formula; symmetry; case; method; remark; result
quartz (SiO₂); P3₂21; Bᵢ, lowest-energy configuration for each charge state; DD-r²SCAN; not checked against measurements; "relaxation volume in charge state +1 with the Fermi level at the valence band maximum 21.1 Å³; relaxation volume (charge state +1, electron reservoir at the CBM) 41.7 Å³; strain derivative of the defect formation energy, dE_f/dε, for biaxial tension in the (001) plane, q = +1, E_F at the VBM -58 meV/%; lowest slope of formation energy vs. tensile strain among defect orientations, uniaxial stress along [100], charge +1, Fermi level at the valence band maximum -130 meV/%; max ∂E_form/∂ε for [100] uniaxial stress, tension positive, maximum taken over orientations, charge state q = +1, ε_F = VBM 35 meV/%"
zircon (ZrSiO₄); -; v_Si, charge -3, spin 1/2, about Cs symmetry, nucleus: Zr with 8 O at 1.91 to 2.37 Å, 4.52 Å from the atom with the most spin; PBEsol on HSE06 geometries; "this charge is never the stable one; the sign means little, as η is near 1"; quadrupolar coupling constant of ⁹¹Zr -43.5 MHz
w-Al₀.₆₇Sc₀.₃₃N(0001) capacitor (Al(111) electrodes, shorted, V = 0); -; 6 cation layers thick, ordered alloy with minority cations in zigzag chains, fcc Al strained to match the film, abrupt interfaces, single domain; RPBE on r²SCAN+rVV10 geometries; "the same calculation in HSE06 missed its lab check; the film is so thin that its interfaces distort its middle; an electrode reconstructed"; "electron barrier height for polarization directed away from the interface 0.80 eV; E_C − E_F at the interface that the polarisation points towards 0.98 eV; hole Schottky barrier height with polarization pointing away from the interface 2.12 eV; hole injection barrier at the electrode to which the polarization points 1.94 eV"
zinc and tungsten co-doped zinc blende AlN, 25 at.% Zn and 8.33 at.% W on the cation sublattice; -; σ = 0, single SQS configuration, Al₃₂Zn₁₂W₄N₄₈; r²SCAN+rVV10; not checked against measurements; relative energy (wurtzite phase = 0) -33.4 meV per formula unit
the aqueous half-reaction [Ru(C4H4O6)(H2O)4]⁺ + e⁻ ⇌ [Ru(C4H4O6)(H2O)3] + H2O; -; ligand, in any protonation state: L-tartrate; PBE0-D3(BJ)/SMD//B3LYP-D4 with no outer waters and a literature proton hydration energy; "the same calculation in ωB97M-V/SMD missed its lab check; the method's mean absolute error on like measurements is 0.38 V"; E°_red (vs. SHE) 0.01 V
amorphous mixed oxide of indium, gallium and zinc in the atomic proportions 2:1:3; -; "In atom (bonded to 5 O; 3.65 Å from the defect) at interstitial H (charge -1; as a hydroxyl; nearest metals Zn at 2.5 Å, Zn at 2.5 Å, Zn at 2.6 Å, In at 2.7 Å and In at 2.7 Å)"; HSE06 on r²SCAN geometries; "such values missed their lab check, which had only other elements; a learned potential made the glass; metals trap two of the electrons, and in HSE06 such forms are almost never as stable as charge +1; includes a lasting rearrangement of the glass; the sign means little, as η is near 1"; ¹¹⁵In NMR quadrupolar coupling parameter C_Q -243 MHz
AlCl₃ on GaN(101̄0) where each outermost Ga holds one NH₂ and each outermost N holds one H; -; molecular adsorption, coverage 1.01 nm⁻²; rev-vdW-DF2//r²SCAN+rVV10; not checked against measurements; E(adsorbate/surface) − E(surface) − ½E(Al₂Cl₆) -1.87 eV
Fd-3m Ge_(1−x)B_x with x = 0.463% (2.0×10²⁰ substitutional B atoms per cm³); -; periodically repeated neutral dopants, lattice constants fixed at the undoped r2SCAN values, no SOC, L-point conduction band edge; TASK on r²SCAN geometries; not checked against measurements; "doping-induced valence band edge shift (aligned at the host cores) 0.020 eV; fraction of spectral weight preserved at the valence band edge 100 %; B contribution to the valence band maximum 0.4 %; E_C(doped) − E_C(undoped) with the host cores aligned 0.008 eV; unfolded weight at the conduction band edge E_c 100 %; B character of the CBM 0.3 %"